Cu₂Lu₂S₂TeSe (Cm, no. 8) by r²SCAN (remark: without LO-TO splitting) -> highest zone-center phonon frequency 274 cm⁻¹